Simulation summary

Within PBEsol, Li2CuHgSb2 (P3m1) (4 + 4 superlattice) is found to have a density of 7.075 g/cc, an average nearest-neighbor distance of 2.731 Å, a lattice parameter a of 4.431 Å, a c of 28.80 Å, a mean interatomic distance between mercury and its 7 nearest neighbouring atoms of 2.821 Å and a mean interatomic distance between copper and its 7 nearest neighbouring atoms of 2.690 Å.